beta-Ga₂O₃ (C2/m), Ga-site Tc, charge +1, spin 3/2, on the Ga site with 6 O at a mean 2.00 Å, about Cs symmetry, nucleus: Tc with 6 O at 1.97 to 2.05 Å, part of the defect and with the most spin / DD-PBE0 on HSE06 geometries (remark: transition-metal guests' couplings missed their lab check; the orbital term is left out, and may be large) / isotropic ⁹⁹Tc hyperfine coupling a -355 MHz / ⁹⁹Tc dipolar hyperfine constant b (A∥ = a + 2b) 4.32 MHz